First-principles data

Calculations on the (11-20) facet of delta-NW [No. 187] (10.0 Å thin film) with WC (remark: doubtful: it includes the strain energy of another functional's geometry) yield a surface energy of 2.03 J/m².
Calculations on the (11-20) surface of Pb4SnSe5 [R-3m] (6.6 Å film) with r²SCAN (remark: doubtful: it includes the strain energy of another functional's geometry) yield a surface energy of 0.53 J/m².
With PBEsol+D3, we obtain for the (110) facet of CdTe (13.8 Å thin film) a surface energy of 0.42 J/m².
With optB88-vdW, we obtain for the (11-20) facet of WC-type MoP (9.7 Å thin film) (remark: doubtful: it includes the strain energy of another functional's geometry) a surface energy of 2.56 J/m².
With PW91, we obtain for the (001) facet of S2Si [No. 205] (5.7 Å thin film) (remark: doubtful: it includes the strain energy of another functional's geometry) a surface energy of -0.60 J/m².
Calculations on the (110) facet of NiSnZr half-Heusler (8.6 Å thin film) with CHGNet 0.3.0 (machine-learned potential) yield a surface energy of 1.02 J/m².
Calculations on the (001) facet of rocksalt InP [No. 225] (10.9 Å thin film) with PBEsol yield a surface energy of 0.45 J/m². Experiment gives InP (F-43m) a surface energy of 0.86 J/m² ((110) face, fracture surface energy).
Calculations on the (11-20) surface of α-NaAlO2 [R-3m] (7.2 Å film) with CHGNet 0.3.0 (machine-learned potential) yield a surface energy of 1.02 J/m².
With vdW-DF-cx, we obtain for the (11-20) facet of BiLi2NbO6 [No. 148] (7.7 Å thin film) (remark: doubtful: it includes the strain energy of another functional's geometry) a surface energy of 1.24 J/m².
Calculations on the (110) facet of alpha-BW [No. 141] (4.4 Å thin film) with r²SCAN (remark: doubtful: it includes the strain energy of another functional's geometry) yield a surface energy of 2.54 J/m².
Calculations on the (001) surface of monoclinic HfO2 [P21/c] (10.5 Å film) with PBEsol (remark: doubtful: it includes the strain energy of another functional's geometry) yield a surface energy of 1.67 J/m².
Calculations on the (100) facet of Co3Cu2Ni [No. 12] (4.1 Å thin film) with SevenNet-0 (machine-learned potential) yield a surface energy of 1.56 J/m².